Calculated properties

SnPbHgO₂Cl₂ (Cm) by mBEEF → theoretical band gap 2.41 eV